| crystal | system | theory | remark | energy to desorb the etch product [eV] |
|---|---|---|---|---|
| HfO2(-111) (monoclinic, fluorinated surface, 18.3 F/nm²) | reaction Hf(SCH3)2* + 2 F* → Hf vacancy + HfF2(SCH3)2(g) at a top Hf atom (originally bonded to 6 F; already out on the surface, 6.3 Å from its lattice site), on a reconstructed surface, cell area 1.31 nm² | HSE06-D3(BJ)//r2SCAN+rVV10 | not checked against measurements; includes a rearrangement of the surface; the surface has many rebuilt forms, and lower ones may exist; the surface is metastable, as it has a lower form | 3.66 |
| α-AlF3(01-12) at its sixfold-coordinated site | reaction Al(OH)2* + F* → Al vacancy + AlF(OH)2(g) at a top Al atom (originally bonded to 6 F), surface area of 1.92 nm² per cell | RPBE//r2SCAN+rVV10 | not checked against measurements | 3.87 |